monoclinic HfO2, As incorporated on the O sublattice, O_3c site, defect charge +1, As relaxed to an interstitial-like position next to the vacated site, n_def = 1×10²⁰ cm⁻³, without scattering by free carriers by PBEsol (partly with r2SCAN force constants) + T-matrix and Boltzmann transport (remark: the same calculation in r2SCAN missed its lab check on dopants that give free carriers; the defect's scattering is probably a little low; the host's anharmonic force constants fit less well than usual) -> avg. phonon-defect scattering rate (ΔIFC only, f = 1.5 THz) 29 ns⁻¹, avg. phonon-defect scattering rate (ΔIFC only, f = 2 THz) 91 ns⁻¹, avg. phonon-defect scattering rate (ΔIFC only, f = 3 THz) 85 ns⁻¹, avg. phonon-defect scattering rate (ΔIFC only, f = 4 THz) 90 ns⁻¹, avg. phonon-defect scattering rate (ΔIFC only, f = 6 THz) 130 ns⁻¹, avg. phonon-defect scattering rate (ΔIFC only, f = 8 THz) 120 ns⁻¹
cluster of 3 Ag atoms on bare CoSi2(111) ending in Si-Co-Si, no reaction with the surface by RPBE (remark: the same calculation in r2SCAN+rVV10 missed its lab check) -> ΔE(upright or heaped − flat-lying) 0.59 eV
perovskite-phase BaZrO3 with Zn occupying 1 of the Zr sites and La occupying 2 of the Ba sites in 8 formula units, most favorable arrangement found, P1 symmetry, no external stress by HSE06 on r2SCAN+rVV10 geometries (remark: not checked against measurements) -> calculated energy band gap 4.44 eV
one O atom on free-standing monolayer h-BN with a six-atom hole (one ring) by r2SCAN+rVV10 (remark: not checked against measurements; roughly relaxed, and needn't be a minimum or a saddle) -> energy with respect to the isolated atom, constrained at the neck of the widest channel -0.58 eV
Cs adatom on free-standing O-doped 1H-WSe2 monolayer (one upper-face Se replaced by O) by rev-vdW-DF2 on r2SCAN+rVV10 geometries (remark: the same calculation in r2SCAN+rVV10 missed its lab check) -> binding strength at the deepest site, measured from the isolated atom (positive if bound) 1.72 eV, ΔETS for atom permeation, referenced to the gas-phase atom 8.86 eV, energy change from an adatom on the pristine sheet to the most stable site -0.60 eV, energy relative to an adatom on the pristine sheet at the transition state for passing through 9.98 eV
amorphous InGaO_x (In/Ga = 2/1), Ga atom (with a share of the trapped electrons; neighbours O at 1.86, 1.87 and 1.99 Å; nearest metal In at 2.64 Å; 4.09 Å from the defect) at interstitial H (charge -1; as a hydroxyl; nearest metals In at 2.5 Å, Ga at 2.6 Å, In at 2.6 Å, In at 2.7 Å and In at 3.3 Å) by LAK on r2SCAN geometries (remark: such values missed their lab check; a learned potential made the glass; metals trap two of the electrons, and in HSE06 such forms are almost never as stable as charge +1; the sign means little, as η is near 1) -> gallium-71 quadrupolar coupling C_Q -30.6 MHz, EFG tensor asymmetry 0.90
V_O near the SiO2/polar-face 4H-SiC interface (model 3), 0.6 Å into the amorphous SiO2 from interface 2, the C face, (000-1), of 4H-SiC against SiO2, total charge 0, reaction: Si-C + HF → Si-F + H-C by HISS (remark: one path at one site in one model; an end point may not be fully relaxed; may include a change elsewhere in the stack; not checked against measurements) -> energy barrier from the initial state to the transition state 2.71 eV, reverse barrier 3.58 eV, EFS − EIS -0.87 eV
H at a subsurface interstitial position under TiN(100), most favorable subsurface site in the top 2.15 Å for the most weakly adsorbed atom at a coverage of 9.8 H atoms per nm² (7 per supercell), the rest left on the surface by rev-vdW-DF2 (remark: metastable, as a structure with two adatoms bonded lies lower) -> wavenumber ν̃ of the lowest of three localised hydrogen vibrations in a static lattice 749 cm-1, H vib. freq. (fixed host, 2nd highest of 3 modes) 1266 cm-1, frozen-host frequency of the hardest of the three vibrational modes of the hydrogen atom 1924 cm-1
ScF3(100) at its sixfold site, reaction Sc* + F* + HCOOH(g) → Sc(HCOO)* + HF(g) at a top Sc atom (originally bonded to 6 F), 1.62 nm² cell by r2SCAN+rVV10 (remark: not checked against measurements) -> ligand uptake energy (negative = exothermic) -0.75 eV
AlGaSe2Te in a single α-In2Se3-type layer with bottom-up stacking Se, Al, Te, Ga, Se, polar form: fourfold metal down, structure: reversed, fourfold metal up, lattice of the polar form by r2SCAN+rVV10 (remark: not checked against measurements; the gap closes away from the polar form, so it's sensitive to the k-mesh; the polar form is unstable) -> ΔE_tot w.r.t. the polar polymorph -355.60 meV per 5-atom cell
α-quartz SiO2(0001) with 9.7 geminal silanols per nm², etch step (*O)2SiF2 + HCl(g) + NH3(g) → (*O)SiClF2 + *OH + NH3(g) (HCl breaking the Si-O back bond, with NH3 as the proton's relay), 1.44 nm² cell by RPBE//r2SCAN+rVV10 (remark: r2SCAN+rVV10 missed its lab check on barriers; a higher saddle may lie on the way; the saddle covers only a later part of the step; the saddle covers only part of the step) -> Ea,rev (from adsorbed products) 0.34 eV
NiAl (No. 221), Ir diffusing by the vacancy mechanism, from Ir_Al plus V_Al, ground-state pair has Ir moved to the Ni sublattice, rich-limit chemical potentials from the elements or vanishing vacancy formation energy, competing compounds neglected by r2SCAN (remark: this method missed its lab check; a lower, disordered structure isn't counted; an upper bound; diffusion in real samples may be far faster) -> diffusion activation energy at the equilibrium vacancy concentration under Ni-rich conditions 2.93 eV, diffusion activation energy at the equilibrium vacancy concentration under Al-rich conditions 3.98 eV
a-InGaZnO4 with OH (reconstructed), OH → Cl at 3.4 nm⁻², recoil ejection of Zn from the surface, Zn given momentum along the outward surface normal, 3 Zn-O and 1 Zn-Cl bonds to the rest of the surface, Δz = 1.79 Å below the highest atom, 1.16 nm² cell, 0 K by r2SCAN (remark: not checked against measurements; a learned potential made the glass) -> vertical dissociation energy for removing a neutral zinc atom at fixed geometry 7.68 eV
pristine Mo(110), F atom (bonded to C, and to Mo of the surface) of intact adsorbed CH3F, adsorbed at an areal density of 0.89/nm² by RPBE ΔSCF on r2SCAN+rVV10 geometries (remark: not checked against measurements) -> BE(F 1s) + Φ(adsorbate-free surface) − BE(F 1s, F bonded to C in CH3F gas) -1.62 eV
amorphous indium gallium zinc oxide with an atomic ratio of In:Ga:Zn = 4:1:1, O atom (bonded to 2 In and 1 Ga; 3.96 Å from the defect) at interstitial H (charge -1; as a hydroxyl; nearest metals Ga at 2.4 Å, In at 2.7 Å, In at 2.7 Å, In at 2.9 Å and In at 3.1 Å) by r2SCAN (remark: not checked against measurements; a learned potential made the glass; metals trap two of the electrons, and in HSE06 such forms are almost never as stable as charge +1; includes a lasting rearrangement of the glass; without the cell's charged background, about 0.2 eV higher per unit of positive charge; with the core hole its sign may differ) -> ΔEB(O 1s, initial state) with respect to the pristine-film O average 0.61 eV, initial-state oxygen 1s core-electron binding energy minus that of the same atom without the defect 0.38 eV
amorphous indium gallium zinc oxide with an atomic ratio of In:Ga:Zn = 1:4:1, O atom (bonded to 1 In, 1 Ga and 1 Zn; 2.82 Å from the defect) at an O vacancy holding one H (charge +1; as H on metal; the missing O was bonded to 3 Ga; nearest metals Ga at 1.8 Å, Ga at 2.0 Å, Ga at 2.5 Å, Ga at 3.4 Å and In at 3.6 Å) by r2SCAN (remark: not checked against measurements; a learned potential made the glass; without the cell's charged background, about 0.2 eV higher per unit of positive charge; with the core hole its sign may differ) -> ΔEB(O 1s, initial state) with respect to the pristine-film O average -0.21 eV, initial-state oxygen 1s core-electron binding energy minus that of the same atom without the defect 0.32 eV